{"compound": "CsPSSe2", "space_group": "Immm", "system": "+1.6% uniaxial strain along [100], other dimensions held", "method": "PET-OMAD-S (machine-learned potential)", "E(ε) − E(0) [meV per atom]": 0.690, "uniaxial stress σ (positive in tension) [GPa]": 0.407}
{"compound": "GeSi3", "space_group": "No. 160", "system": "+1.6% equibiaxial strain in (0001)", "method": "PET-OMAD-S (machine-learned potential)", "E(ε) − E(0) [meV per atom]": 5.949, "mean in-plane stress σ_∥ (positive = tensile) [GPa]": 2.826}
{"compound": "La2Ga2O2Se3S", "space_group": "No. 26", "method": "r2SCAN meta-GGA", "V/N [A^3/atom]": 20.0}
{"compound": "RbMgBi", "space_group": "No. 129", "system": "-2.25% equibiaxial strain in (110)", "method": "B1WC", "remark": "without LO-TO splitting", "highest phonon wavenumber at q = 0 (without LO–TO splitting) [cm⁻¹]": 253}
{"compound": "Y2O2BrI", "space_group": "No. 99", "system": "[110], [001] shear strain component = +6.75%", "method": "r²SCAN+D3(BJ)", "E(ε) − E(0) [meV per atom]": 4.435, "stress in shear [GPa]": 0.981}
{"compound": "AcScSO6", "space_group": "No. 149", "method": "HSE12+SOC", "calculated smallest direct gap [eV]": 4.773}
{"compound": "CsYS2", "space_group": "No. 166", "method": "SevenNet-0+D3(BJ) (machine-learned potential)", "V/N [A^3/atom]": 28.5}
{"compound": "TaNbGe2Si2", "space_group": "No. 12", "method": "PBEsol+DMFT", "largest paramagnetic-state d-shell local moment at long times [Bohr magnetons]": 0.092, "max. instantaneous d moment [Bohr magnetons]": 1.725, "effective mass enhancement": 1.037}
{"compound": "Zr2Pt2GaSb", "space_group": "No. 122", "system": "uniaxially strained by +0.8% along [110]", "method": "r2SCAN meta-GGA", "remark": "doubtful", "direction-averaged optical dielectric constant": 16.16, "zero-frequency electronic refractive index (directional average)": 4.020}
{"compound": "MnCo7", "space_group": "No. 123", "method": "MACE-MPA-0 (machine-learned potential)", "θ_D^el [K]": 476.9}
{"compound": "SiO2", "space_group": "P21", "method": "DFT (PBEsol)", "minimum distance from Si to its nearest neighbors [Å]": 1.609, "distance from Si to its farthest first-shell neighbor [Å]": 1.620}
{"compound": "La3Zn2Ga", "space_group": "No. 123", "system": "+0.75% equibiaxial strain in (100)", "method": "r2SCAN meta-GGA", "V/N [A^3/atom]": 26.8}
{"compound": "AgPbAlTe3", "space_group": "No. 8", "system": "using the AgCdAlTe3 cell parameters", "method": "HSE06 hybrid DFT", "calculated E_g [eV]": 1.10}
{"compound": "ZrSnTaSe4Te2", "space_group": "Cm", "method": "HSE06 hybrid DFT", "N(E) within ~0.4 eV of E_F [states/eV per atom]": 0.204}
{"compound": "Cs2AuAs", "space_group": "No. 63", "system": "-1.5% equibiaxial strain in (001)", "method": "r2SCAN meta-GGA", "V/N [A^3/atom]": 36.5}
{"compound": "Tl3InP2Bi2", "space_group": "C2", "method": "DFT (PBEsol)", "V/N [A^3/atom]": 32.5}
{"compound": "PdNiInSn", "space_group": "No. 216", "method": "HSE06 hybrid DFT", "N(E) within ~0.2 eV of E_F [states/eV per atom]": 0.212, "mean Fermi velocity ⟨v_F⟩ [10⁵ m/s]": 12.20}
{"compound": "RuAgO4", "space_group": "No. 82", "method": "N12-SX", "net magnetic moment μ [μB/atom]": 0.17}
{"compound": "MgCd3S2Te2", "space_group": "No. 38", "method": "DFT (PBEsol)", "ΔH_f [eV atom⁻¹]": -0.62}
{"compound": "Ag2TeBr6", "space_group": "No. 148", "method": "r²SCAN+D3(BJ)", "lowest zone-centre optic mode frequency (negative when imaginary) [cm⁻¹]": 20.68}
{"compound": "RbNa2H3", "space_group": "No. 71", "method": "HSE06 hybrid DFT", "V/N [A^3/atom]": 18.5}
{"compound": "SrCu2", "space_group": "No. 141", "method": "BLYP", "V/N [A^3/atom]": 23.9}
{"compound": "NbFe4Pd", "space_group": "No. 216", "method": "r2SCAN meta-GGA", "V/N [A^3/atom]": 13.2}
{"compound": "Hf2MnAu", "space_group": "P4/mmm", "system": "on the lattice of Hf2MoAu", "method": "r2SCAN meta-GGA", "N(E) within ~0.2 eV of E_F [states/eV per atom]": 0.582, "mean Fermi velocity ⟨v_F⟩ [10⁵ m/s]": 4.056}